Simulation summary

Compound & Symmetry & Case & Method & Remark & net magnetization [μ_B/atom] \\
\hline
Co1 Fe6 Pt5 & P4/mmm & constrained to the Fe$_{6}$CoNi$_{5}$ lattice & DFT-LDA & doubtful & 0.29 \\